Task: estimate the SevenNet-l3i5 (machine-learned potential) result for trigonal Cs2KYNb2O8 [P3m1] (remark: doubtful: the cell and its end members may not have kept one structure).
Answer: mixing energy relative to K3YNb2O8 and Cs3YNb2O8 in the P-3m1 structure -1.330 meV/atom